Computed values

P-Ti3AlC, substitutional Br on the C site, 25% Br by DFT-HSE06 → density of states within about 0.4 eV of the Fermi level 0.524 states/eV per atom
Mg2ZrO4 (Fd-3m), neutral O vacancy, 28-atom cell by DFT-r2SCAN → mean outward shift of the defect site's first shell of neighbours 0.050 Å, largest shift of a host atom 0.105 Å
rutile RuO2, substitutional Ca on the Ru site, 1 in 8 by DFT-PBEsol → substitution energy -3.2 eV
Rb2NaRhCl6 (P-3m1), (10-10) surface, 12.0 Å film by mBEEF (remark: doubtful: it includes the strain energy of another functional's geometry) → surface energy 0.1 J/m²
Ta2WS5Se (Cm), substitutional P on the S site (site 3 of 3), 1 in 20 by SevenNet-l3i5 (machine-learned potential) (remark: doubtful: it includes the strain energy of another functional's geometry) → substitution energy 1.1 eV
HfIrGe (P6_3mc) by DFT-PBEsol → density of states within about 0.4 eV of the Fermi level 0.590 states/eV per atom
Rb2NiAs2 (Cmcm) by HISS → computed band gap 2.0 eV
La2Pd3Zn4Al (P-4m2), neutral Pd-on-Zn antisite (site 2 of 3), 30-atom cell, from the pure elements by rev-vdW-DF2 (remark: doubtful: it includes the strain energy of another functional's geometry) → formation energy -0.2 eV